Cu<sub>2</sub>V<sub>2</sub>O<sub>7</sub> (Fdd2, orthorhombic), (010) face, film thickness 5.1 Å by HSE06 (remark: not the ground state) -> surface energy 0.36 J/m^2